Crystal & Space group & Method & Volume [Å³ per atom] \\
\hline
Cu$_3$(SeO$_3$)$_2$F$_2$ & C2/m & r2SCAN+U+rVV10 & 13.1 \\